First-principles data

r2SCAN+rVV10 predicts that the removal of one surface atom as SiF4(g) on rearranged configuration of F-bearing a-SiO₂ after F-for-O substitution (1.4 O nm⁻², 2 F per O) (periodic surface cell, 1.45 nm² in area) (remark: not checked against measurements; an upper bound; one patch of a glass that a learned potential made) has an energy required for removal at the least strongly held site found, any ligands being taken from the surface of 6.80 eV.

scalar-relativistic Hartree-Fock predicts that the isolated neutral B–La diatomic system (lowest-energy state found, classical scattering from the repulsive branch, as a function of c.m. collision energy) (remark: not checked against measurements) has a transport cross section at 100 eV of 2.95 Å², a transport cross section at 300 eV of 1.61 Å², a transport cross section at 1000 eV of 0.734 Å² and a transport cross section at 3000 eV of 0.311 Å².

r2SCAN-D4//ωB97X-D3(BJ) gives the gas-phase oxidative addition Co(CO)2(NO) + HI → CoHI(CO)2(NO) (remark: the same calculation in ωB97M-V missed its lab check on transition metals' reaction enthalpies; spin-contaminated; the path may end in a higher isomer of the product) an enthalpy change from reactants to products at 298 K of -89.3 kJ mol⁻¹.

RPBE predicts that C at the asymmetric 31° grain boundary (-5 -3 4)/(-3 2 1) in θ-CuAl2 (lowest configuration found in the search, areal density 5.44 solute atoms/nm²) (remark: not checked against measurements; the solute changed the boundary's structure; a lower structure may exist) has an average segregation energy per impurity atom with respect to its preferred site in bulk CuAl₂ (negative = favourable) of -0.56 eV.